DFT results

Ca2TiTcO6 (#14)
functional: HSE06 hybrid DFT
calculated E_gap: 2.09 eV